Calculated properties

WF6 adsorbed on clean tetragonal W2N(001) (β-Mo2N type), molecular adsorption, coverage 0.68 nm⁻² | r²SCAN+rVV10 (remark: partly dissociated, with a bond stretched by over 18%; the surface is metastable, as it has a lower form) | shortest bond from adsorbate W to surface W: 2.61 Å | shortest bond from adsorbate W to surface N: 2.14 Å | shortest bond from adsorbate F to surface W: 2.07 Å | largest change in W-F bond length on adsorption: 0.364 Å